Simulation summary

crystal, symmetry, case, functional, work function [eV]
NbPd₄, "I4/m, #87", "(100) slab, film thickness 15.6 Å", hybrid DFT (HSE06), 4.25
Ti₃Sb, "Pm3̄m, #221", "(311) slab, film thickness 12.4 Å", DFT (r2SCAN), 3.72
ordered Hf₀.₅Ti₀.₅C, -, "thin film exposing the (100) face, ~10 Å slab cut parallel to the {110} planes of the cubic parent structure", DFT-PBEsol, 3.64
Pd₃AgZn, "C2/m, #12", "(001) slab, film thickness 21.1 Å", N12, 4.15
DyTiGe, -, "thin film exposing the (001) face, around 8 angstroms thick, outermost dysprosium swapped out for erbium", DFT-PBEsol, 2.88
Ca₃Mg₄Sc, "P4/mmm, #123", "(110) slab, film thickness 10.7 Å", hybrid DFT (HSE06), 3.25
SrScPt₂Ga₂, "P3̄m1, #164", "(112̄0) slab, film thickness 8.8 Å", DFT (r2SCAN), 3.61
Sc₃GeTe₂, "C2/c, #15", "(010) slab, film thickness 18.1 Å", DFT-PBEsol, 3.70